## clean monoclinic HfO2(-111) surface, Cl atom (bonded to Si; Cl-Si 2.12 Å) of intact adsorbed SiCl4, coverage 0.76 per nm²
r²SCAN+rVV10 results
remark: at best metastable, as a reacted form is lower
height above the topmost non-hydrogen atom of the adsorbate-free surface: 3.8 Å

## bare Si(100), with buckled dimers (p(2×2)), N atom (bonded to 2 C and Ta, and to Si of the surface; N-C 1.49 to 1.50 Å, N-Ta 2.18 Å, N-surface Si 2.00 Å) of intact adsorbed Ta(NMe2)5, coverage 0.85 per nm²
r²SCAN+rVV10 results
remark: partly dissociated, with a bond stretched by over 18%; at best metastable, as a reacted form is lower
height above the topmost non-hydrogen atom of the adsorbate-free surface: 1.5 Å